| Formula | Space group | Case | Theory | Remark | Result | experiment |
|---|---|---|---|---|---|---|
| Fr<sub>2</sub>HfF<sub>6</sub> | P-3m1, trigonal | - | PBEsol | - | lowest optical phonon at the zone centre (negative if imaginary) 38.45 cm⁻¹; mean electronic relative permittivity 2.441; long-wavelength refractive index (mean over directions) 1.562; birefringence (extraordinary less ordinary index) -0.031 | - |
| Ba<sub>3</sub>ZnO | Pm-3m, cubic | - | r2SCAN | - | density 5.038 g/cm³; mean distance to the nearest neighbour 2.955 Å; lattice constant a 5.458 Å; mean distance from the Ba site to its 2 nearest neighbours 2.729 Å | - |
| YbPdLi<sub>4</sub> | F-43m, cubic | - | r2SCAN | doubtful | density of states within about 0.2 eV of the Fermi level 0.801 states/eV per atom | - |
| ScPS<sub>2</sub> | C2/c, monoclinic | - | r2SCAN | - | mean distance from the P site to its 2 nearest neighbours 2.180 Å | - |
| GaAlS<sub>2</sub>Se | Cm, monoclinic | (100) in-plane biaxial strain of -0.5% | HSE12 | - | theoretical band gap 3.4 eV | - |
| Mg<sub>4</sub>IrCu | I422, tetragonal | - | BEEF-vdW | - | volume 19 Å³/atom | - |
| AuAg3 | I4/mmm | - | HSE06 | - | theoretical band gap 0.0 eV | - |
| Be4S3O | P-43m | on the lattice of Be4Se3O | N12-SX | - | theoretical smallest direct gap 3.807 eV | - |
| IrPtSn<sub>4</sub> | P4/mmm, tetragonal | - | LDA | - | lowest optical phonon at the zone centre (negative if imaginary) 89.59 cm⁻¹ | - |
| Rh10SnPb | C2/m | +1% uniaxial strain along [100] | r2SCAN | - | lattice constant a 7.863 Å; lattice constant b 7.802 Å; lattice constant c 6.155 Å; density 12.57 g/cm³; mean distance to the nearest neighbour 2.698 Å; shortest distance from Rh to its first shell of neighbours 2.656 Å | - |
| Ca<sub>3</sub>Al<sub>2</sub>Te<sub>6</sub> | R3, rhombohedral | (0001) in-plane biaxial strain of -1% | PBEsol+D3 | - | volume 35 Å³/atom | - |
| ZnBe<sub>4</sub>SSe<sub>4</sub> | I-4m2, tetragonal | - | PET-MAD-S 1.6 (machine-learned potential) | - | bulk modulus 77 GPa | - |
| KAgZrF<sub>6</sub> | P312, trigonal | - | r2SCAN | - | volume 18 Å³/atom | - |
| KLi<sub>2</sub>VSe<sub>4</sub> | I-42m, tetragonal | - | PBEsol+DMFT | - | largest lasting moment of a d shell in the paramagnet 0.000 μB; largest instantaneous moment of a d shell 1.715 μB | - |
| CuRh2Pt | I4/mmm | on the lattice of IrRh2Pt | PBEsol | - | resistivity times mean free path, ρλ (in the basal plane) 8.292 10⁻¹⁶ Ω m²; resistivity times mean free path, ρλ (along c) 14.94 10⁻¹⁶ Ω m² | - |
| MgSrF<sub>2</sub> | R-3m, rhombohedral | - | HSE06 | - | theoretical band gap 0.0 eV | - |
| RbCl | R3m, rhombohedral | - | PET-OMAD-S (machine-learned potential) | - | elastic Debye temperature 159.7 K | RbCl (NaCl type, Fm-3m): Debye temperature 157 K (diffraction, from X-ray Debye-Waller factors) |
| TiIrCoAl | F-43m, cubic | pressure: 8 GPa | SevenNet-l3i5 (machine-learned potential) | - | lowest optical phonon at the zone centre (negative if imaginary) 127.2 cm⁻¹ | - |
| PtNi<sub>2</sub>Ge<sub>4</sub> | R-3m, rhombohedral | - | r2SCAN | - | lattice constant a 3.818 Å; lattice constant c 25.40 Å; density 9.371 g/cm³; mean distance to the nearest neighbour 2.444 Å | - |
| Ca<sub>2</sub>VO<sub>4</sub> | I4/mmm, tetragonal | fixed Sr<sub>2</sub>VO<sub>4</sub> cell | r2SCAN | - | mean distance to the nearest neighbour 2.089 Å; mean distance from the Ca site to its 9 nearest neighbours 2.652 Å | - |
| TiPt<sub>3</sub> | I4/mmm, tetragonal | - | LDA | - | density of states within about 0.2 eV of the Fermi level 0.605 states/eV per atom; mean Fermi velocity 3.294 10⁵ m/s | - |
| ordered SnZnS<sub>1.5</sub>Se<sub>0.5</sub> | P3m1, trigonal | - | r2SCAN | without LO-TO splitting | top optical phonon 311 cm-1 | - |
| Ti<sub>3</sub>Te<sub>5</sub>Se | P31m, trigonal | - | r2SCAN+D3(BJ) | - | density 6.047 g/cm³; mean distance to the nearest neighbour 2.662 Å; lattice constant a 6.477 Å; lattice constant c 6.504 Å; mean distance from Te to its 3 nearest neighbours 2.761 Å; mean distance from Se to its 3 nearest neighbours 2.546 Å | - |
| AgYZn4 | P6/mmm | - | r2SCAN | - | resistivity from phonons at 300 K (in the basal plane) 17.03 μΩ cm; resistivity from phonons at 300 K (along c) 28.01 μΩ cm; electron-phonon coupling constant λ 0.603; electrons' mean free path at 300 K 6.071 nm | - |
| Cu3Au-type Pd<sub>3</sub>Sn | - | - | HSE06 | without LO-TO splitting | top optical phonon 200 cm-1 | - |
| Cr3Ga | Fm-3m | - | HSE12 | without LO-TO splitting | top optical phonon 229 cm-1 | - |
| CsKRb2Li4Te4 | I4mm | - | PBEsol | without LO-TO splitting | top optical phonon 320 cm-1 | - |
| Mg<sub>5</sub>ZnO<sub>6</sub> | P4/mmm, tetragonal | (001) in-plane biaxial strain of +1% | HSE06 | - | theoretical smallest direct gap 5.447 eV | - |
| CdZn3Se3Te | P3m1 | - | WC | without LO-TO splitting | top optical phonon 242 cm-1 | - |
| In<sub>2</sub>AuAg | Fm-3m, cubic | - | r2SCAN+SOC | - | energy of formation 0.0 eV/atom | - |
| ordered LaTa<sub>0.5</sub>Nb<sub>1.5</sub>Ir<sub>2</sub> | C222, orthorhombic | - | SG4 | - | density of states within about 0.2 eV of the Fermi level 0.647 states/eV per atom | - |
| ZnSeF | C2, monoclinic | (001) in-plane biaxial strain of +0.8% | HSE06 | - | theoretical smallest direct gap 2.956 eV; energy relative to the unstrained cell 0.465 meV/atom; mean in-plane stress, positive in tension 0.405 GPa | - |